DFT results

Zn5S2SeTe2 (Cm); DFT-PBEsol; min. optical phonon freq. at Γ (imag. as negative) 48.67 cm-1
K2MgZnAs2 (P-4m2); DFT-PBEsol; min. optical phonon freq. at Γ (imag. as negative) 93.24 cm-1
Si3Ge2Sn (I-4m2), -3.6% uniaxial strain along [001]; GFN1-xTB (tight binding); min. optical phonon freq. at Γ (imag. as negative) 47.51 cm-1
Te (P3121), shear strain of +4.5% between the [0001] and [1-100] directions; DFT (r2SCAN); min. optical phonon freq. at Γ (imag. as negative) 79.36 cm-1
Sr4La2AlInO2 (I4/mmm); hybrid DFT (HSE06); min. optical phonon freq. at Γ (imag. as negative) -35.00 cm-1
In2Al2AsSb3 (P-4m2); DFT-PBEsol; min. optical phonon freq. at Γ (imag. as negative) 42.75 cm-1
RbIn4 (I4/mmm); PET-MAD-S 1.6 (machine-learned potential); min. optical phonon freq. at Γ (imag. as negative) 32.89 cm-1
Ag5Al (P4/mmm), +1.5% strain applied along the [100] axis; vdW-DF-C09; min. optical phonon freq. at Γ (imag. as negative) 62.23 cm-1
La3Tl2Ga (P-3m1); PET-MAD-S 1.6 (machine-learned potential); min. optical phonon freq. at Γ (imag. as negative) 31.69 cm-1
Y3CuZn3Si2 (P-62m); DFT-PBEsol; min. optical phonon freq. at Γ (imag. as negative) 115.0 cm-1; ab-plane electron-phonon resistivity at 300 K 47.63 μΩ·cm; ρ_c (phonon-limited, 300 K) 25.02 μΩ·cm; dimensionless electron–phonon coupling λ_el-ph 0.207; conduction-electron mean free path at 300 K 8.865 nm
Ca2HgNSb (P4/mmm); DFT (r2SCAN); min. optical phonon freq. at Γ (imag. as negative) 34.87 cm-1
CuAgSe4O10 (P-1); r²SCAN+D3(BJ); min. optical phonon freq. at Γ (imag. as negative) 61.16 cm-1
PoO2 (Fm-3m); PET-MAD-S 1.6+D3(BJ) (machine-learned potential); min. optical phonon freq. at Γ (imag. as negative) -73.78 cm-1
Fe2Ni3Pt (P4/mmm); SevenNet-l3i5 (machine-learned potential); min. optical phonon freq. at Γ (imag. as negative) 81.03 cm-1
Cr3Si-type Nb3Rh, +0.5% strain applied along the [110] axis; hybrid DFT (HSE06); min. optical phonon freq. at Γ (imag. as negative) 111.0 cm-1
Si5C3 (R3m), +1% strain applied along the [0001] axis; Tersoff (force field); min. optical phonon freq. at Γ (imag. as negative) 128.8 cm-1
YScIn2N4 (R-3m); DFT-PBEsol; min. optical phonon freq. at Γ (imag. as negative) 85.26 cm-1; average ε_∞ 9.032; zero-frequency electronic refractive index (directional average) 3.005
InGa2Al3As4Sb2 (Cm), +3% uniaxial strain along [100]; DFT-PBEsol; min. optical phonon freq. at Γ (imag. as negative) 41.71 cm-1
Ag2LiInBr2Cl4 (P1); DFT (r2SCAN); min. optical phonon freq. at Γ (imag. as negative) 34.05 cm-1; average ε_∞ 3.564; zero-frequency electronic refractive index (directional average) 1.888
AlAsO4 (P2/c); hybrid DFT (HSE06); min. optical phonon freq. at Γ (imag. as negative) 236.4 cm-1
FeZn2Cu (P4/mmm); hybrid DFT (HSE06); min. optical phonon freq. at Γ (imag. as negative) 116.2 cm-1
MgBe7S5Se3 (P3m1); PET-OMat-S+D3(BJ) (machine-learned potential); min. optical phonon freq. at Γ (imag. as negative) 39.74 cm-1
In4NP3 (P3m1); GFN1-xTB (tight binding); min. optical phonon freq. at Γ (imag. as negative) 35.08 cm-1
Ga2Al2BAs5 (R3m), +1.5% biaxial (10-10) strain at constant perpendicular cell length; DFT (r2SCAN); min. optical phonon freq. at Γ (imag. as negative) 48.43 cm-1
wurtzite MgTe (P63mc), P = 2 GPa; DFT-PBEsol; min. optical phonon freq. at Γ (imag. as negative) 31.06 cm-1; κ_l,avg (300 K) 4.520 W/(m·K); phonon thermal conductivity κ_ph in the plane normal to c at 300 K 4.232 W/(m·K); c-axis κ_lat at 300 K 5.098 W/(m·K); isotropic average of the lattice thermal conductivity tensor at 300 K in the absence of isotopic disorder 4.625 W/(m·K)
In5N4As (Imm2); PET-OMat-S (machine-learned potential); min. optical phonon freq. at Γ (imag. as negative) 57.67 cm-1
ReMoS4 (Amm2); rVV10; min. optical phonon freq. at Γ (imag. as negative) 125.9 cm-1
SnMoS4 (Cm), (100) biaxial strain, ε = +1.5%; r²SCAN+rVV10; min. optical phonon freq. at Γ (imag. as negative) 57.96 cm-1
ordered MoS0.5Te1.5 (P-3m1); r²SCAN+rVV10; min. optical phonon freq. at Γ (imag. as negative) 15.65 cm-1
NaSr2AgCl6 (R3); DFT (r2SCAN); min. optical phonon freq. at Γ (imag. as negative) 52.17 cm-1; average ε_∞ 2.718; zero-frequency electronic refractive index (directional average) 1.649; birefringence n_∥ − n_⊥ relative to the optic axis -0.009
Ni6TaSb (Cmmm), in the Ni6BiSb lattice; DFT (r2SCAN); min. optical phonon freq. at Γ (imag. as negative) 80.26 cm-1
ordered Cd0.75Hg0.25Te (R3m); DFT (r2SCAN); min. optical phonon freq. at Γ (imag. as negative) 19.65 cm-1; phonon thermal conductivity κ_ph in the plane normal to c at 300 K 1.986 W/(m·K)